Computed values

Crystal  Space group  Case  Method  Remark  Binding energy of the complex (positive if association is favoured) [eV]
Cu  Fm-3m  In-Pd pair (In on Cu's site and Pd on Cu's site), 108-site supercell, 2.63 Å apart, on lattice sites 2.53 Å apart, sharing 4 host neighbours  PBEsol on rescaled r2SCAN geometries  the same calculation in r2SCAN missed its lab check on indium's pairs in Cu and Ag  0.085
Al  Fm-3m  Si-O pair (Si on Al's site and interstitial O), 108-site supercell, 3.29 Å apart, sharing 2 host neighbours, O beside 4 Al  RPBE on rescaled r2SCAN geometries  not checked against measurements; takes r2SCAN's k-mesh correction, which is too large for this functional; may not be converged with the k-mesh  0.020